Calculated properties

At the HSE06 with spin-orbit coupling level, orthorhombic PbSnS$_{2}$ (Pmc2$_{1}$, No. 26) shows a narrowing of HSE06's band gap by spin-orbit coupling of 0.15 eV.
According to HSE06 with spin-orbit coupling, TlSbTe2 (P63/mmc) has a narrowing of HSE06's band gap by spin-orbit coupling of 0.17 eV.